| compound | space group | system | experimental value | functional | result |
|---|---|---|---|---|---|
| GeSiC$_2$ | R3m | - | - | RPA@r2SCAN | E$_f$ 0.64 eV atom⁻¹ |
| intermetallic Sr$_2$Au$_4$AgSn$_3$ | P-4m2 | (001) in-plane biaxial strain of +2% | - | DFT-r2SCAN | strain perpendicular to the (001) plane -2.311 % |
| intermetallic Hf$_3$Pt$_2$PdAl$_3$ | P-62m | - | - | DFT-PBEsol | electronic density of states near the Fermi level (within about 0.2 eV) 0.284 states/eV per atom; arithmetic mean of the Voigt and Reuss shear moduli 76.23 GPa; E$_{VRH}$ 198.7 GPa; elastic stiffness coefficient c$_{11}$ 270.8 GPa; elastic stiffness coefficient c$_{12}$ 107.7 GPa; elastic stiffness coefficient c$_{13}$ 140.4 GPa |
| Ge$_6$TiTe$_8$ | R-3 | - | - | DFT (LDA) | orientationally averaged effective hole mass (harmonic average) 0.416 m_0 |
| barium bismuth selenide (Ba$_2$Bi$_2$Se$_7$) | Imma | - | - | DFT-r2SCAN | atomic volume 32.6 Å³/atom |
| TiPdGe | Pnma | - | - | DFT-PBEsol | θ$_D$^el 412.4 K |
| W$_3$VSe$_5$Te$_3$ | P3m1 | - | - | rVV10 | net magnetic moment μ 0.08 μB/atom |
| intermetallic ScPd$_3$ | Pm-3m | in the CmPd3 lattice | - | DFT-r2SCAN | electronic density of states near the Fermi level (within about 0.4 eV) 0.669 states/eV per atom |
| intermetallic ScZrBi | P4/nmm | - | - | PET-OMat-S (machine-learned potential) | E$_f$ -0.46 eV atom⁻¹ |
| AlBN$_2$ | P-4m2 | under biaxial strain of +3% in the (110) plane, other dimensions fixed | - | DFT-PBEsol | orientationally averaged effective hole mass (harmonic average) 0.809 m_0; strain-induced change in total energy 26.77 meV/atom; half-trace of the in-plane stress tensor (compression negative) 17.09 GPa |
| intermetallic Ag$_6$ZnGa | P4/mmm | - | - | DFT-r2SCAN | electronic density of states near the Fermi level (within about 0.2 eV) 0.305 states/eV per atom |
| cinnabar (mercury sulfide) | - | - | formation enthalpy = -58.16 kJ/mol, or -0.3014 eV/atom (298 K, red form) | rev-vdW-DF2 | E$_f$ -0.20 eV atom⁻¹ |